Calculated properties

compound	symmetry	case	theory	remark	result
InGaZnO4	P2/m	Tc on Ga's site, with its cations ordered, net spin 2 μB at charge +2 and 3 μB at charge +1	HSE06 hybrid DFT	from an extrapolated curve; such barriers missed their lab check, and real ones can be far lower	classical capture barrier from the configuration-coordinate curves (electron capture at charge +2) 0.04 eV; Marcus capture barrier (electron capture at charge +2) 0.03 eV; Marcus capture barrier (hole capture at charge +1) 0.10 eV
monoclinic HfO<sub>2</sub>	-	Cd<sub>Hf</sub> defect, spin magnetic moments of 1 and 0 μB in charge states -1 and -2, respectively	HSE06 hybrid DFT	one charge is never the lowest (negative U); the carrier changes its orbital on the way; such barriers missed their lab check, and real ones can be far lower	classical capture barrier from the configuration-coordinate curves (electron capture at charge -1) 1.67 eV
Al1 N1	-	H<sub>i</sub> defect, overall spin moment 0 μB when the defect charge is +1, 1 μB when it is 0, metastable arrangement when it is +1	HISS	one charge is never the lowest (negative U); one vibration describes it poorly; from an extrapolated curve; such barriers missed their lab check, and real ones can be far lower	classical capture barrier from the configuration-coordinate curves (electron capture at charge +1) 0.08 eV; Marcus capture barrier (electron capture at charge +1) 0.12 eV
Si	-	Mn<sub>i</sub> defect, spin magnetic moments of 5 and 4 μB in charge states +2 and +1, respectively	HSE06 hybrid DFT	the carrier changes its orbital on the way; from an extrapolated curve; such barriers missed their lab check, and real ones can be far lower	classical capture barrier from the configuration-coordinate curves (electron capture at charge +2) 1.27 eV
β-Ga<sub>2</sub>O<sub>3</sub>	No. 12	C<sub>O</sub> defect, oxygen site having 3 gallium neighbours, mean distance 1.91 Å, excess of spin-up over spin-down worth 1 μB at charge +3 and 0 μB at charge +2, charge +2 relaxed to a metastable form	DD-r2SCAN	it has rearranged away from the named sites; one charge is never the lowest (negative U); such barriers missed their lab check, and real ones can be far lower	classical capture barrier from the configuration-coordinate curves (electron capture at charge +3) 0.04 eV; Marcus capture barrier (electron capture at charge +3) 0.03 eV
β-Si<sub>3</sub>N<sub>4</sub>	No. 176	Rh<sub>Si</sub> defect, overall spin moment 3 μB when the defect charge is -2, 2 μB when it is -3, metastable arrangement when it is -3	HSE06 hybrid DFT	one charge is never the lowest (negative U); from an extrapolated curve; such barriers missed their lab check, and real ones can be far lower	classical capture barrier from the configuration-coordinate curves (electron capture at charge -2) 0.02 eV
4H-SiC	No. 186	Be<sub>C</sub> defect, quasi-cubic C site, spin moment 1 μB in charge state -1 and 0 μB in charge state -2	DD-r2SCAN	the same atoms are lower as another defect; such barriers missed their lab check, and real ones can be far lower	classical capture barrier from the configuration-coordinate curves (electron capture at charge -1) 0.32 eV; Marcus capture barrier (electron capture at charge -1) 0.26 eV; Marcus capture barrier (hole capture at charge -2) 2.35 eV
alpha-quartz SiO<sub>2</sub>	No. 154	Nb<sub>Si</sub> defect, spin magnetic moments of 0 and 1 μB in charge states +1 and 0, respectively	DD-r2SCAN	the carrier changes its orbital on the way; from an extrapolated curve; such barriers missed their lab check, and real ones can be far lower	classical capture barrier from the configuration-coordinate curves (electron capture at charge +1) 1.39 eV